Computed values

[r2SCAN] BaAg2AlSe4 (space group I-42m): unit-cell edge length a = 7.129 Å, unit-cell parameter c = 8.200 Å, ρ = 5.546 g cm⁻³, avg. NN distance rNN = 2.581 Å
[PBEsol] tetragonal AgHg2AlSe4 (space group I-42m): volume per atom = 26 Å³ per atom
[PBEsol] orthorhombic ordered Ga0.125Al0.875As (space group Pmm2): calculated band gap = 1.3 eV
[r2SCAN] tetragonal Mn5Fe2Ni7 (space group P4/mmm), under biaxial strain of +2.4% in the (001) plane: density of states within about 0.4 eV of the Fermi energy = 0.591 states/eV per atom, spin polarisation near the Fermi level = -51.33 %, max. atomic spin moment ms = 3.915 μ_B, E(ε) − E(0) = 10.75 meV atom⁻¹, mean in-plane normal stress in the tension-positive convention = 6.268 GPa
[GFN1-xTB (tight binding)] triclinic ordered Hf0.125Ti0.875O2 (space group P1) (remark: doubtful): effective mass of electrons = 3.32 m_e
[PBEsol] MnFePtNi5 (space group Amm2), +3% uniaxial strain along [100]: density of states within about 0.2 eV of the Fermi energy = 0.750 states/eV per atom, spin polarisation near the Fermi level = -30.93 %, max. atomic spin moment ms = 3.299 μ_B, E(ε) − E(0) = 5.591 meV atom⁻¹, longitudinal stress in uniaxial tension (+) or compression (−) = 5.419 GPa
[PBEsol] tetragonal Hf2Ir2Co2InGa (space group P-4m2): density of states within about 0.2 eV of the Fermi energy = 0.591 states/eV per atom
[vdW-DF3-opt1] VPO5 (space group P42/mbc): effective mass of electrons = 2.82 m_e
[LDA] MnIr2Si (space group Fm-3m): E_f = -0.2 eV atom⁻¹
[HSE06] cubic Ba2IrPtSe6 (space group Fm-3m) (remark: doubtful): density of states within about 0.2 eV of the Fermi energy = 0.746 states/eV per atom
[vdW-DF] triclinic Hf2ZrSnS8 (space group P1) (remark: doubtful: it includes the strain energy of another functional's geometry): energy relative to the P2 ordering = -0.310 meV atom⁻¹
[r2SCAN] trigonal Hf5TaVC3 (space group P3m1), under 4.5 GPa: net magnetic moment μ = 0.2 μB per atom
[r2SCAN] Ca2LaBiO6 (space group C2/m): bulk modulus B0 = 122 GPa
[PBEsol] C15 TiCo2: bulk modulus B0 = 230 GPa
[SCAN] trigonal GaBN2 (space group P3m1), under biaxial strain of -1% in the (0001) plane: effective mass of electrons = 0.36 m_e
[MACE-MPA-0+D3(BJ) (machine-learned potential)] trigonal Hg2Zn4S3Se3 (space group P3m1): volume per atom = 23 Å³ per atom
[PBEsol] tetragonal CrRh2Ni9 (space group P4/mmm): lowest optical phonon frequency at Γ (imaginary shown as negative) = 110.0 cm-1
[HSE06] rhombohedral ordered W0.5Mo0.5O3 (space group R3m), under biaxial strain of -1% in the (0001) plane: strain perpendicular to the (0001) plane = 0.919 %
[PET-MAD-S 1.6+D3(BJ) (machine-learned potential)] cubic KBaSb (space group F-43m): E_f = -1.0 eV atom⁻¹
[r2SCAN] monoclinic NiIr2Cu21 (space group P2/m): average of the 12 shortest interatomic distances from the Ni site = 2.553 Å
[r2SCAN+D3(BJ)] monoclinic Hf3Te2Se (space group C2/m): E_f = -0.9 eV atom⁻¹
[r2SCAN] tetragonal CsKVF2Br4 (space group I-4m2): volume per atom = 31 Å³ per atom
[HSE06] In2GaSbAs4 (space group I-42m): calculated band gap = 0.0 eV
[TASK] AgCuHgSiS4 (space group I-4) (remark: doubtful): orientationally averaged effective hole mass (harmonic average) = 0.663 m_e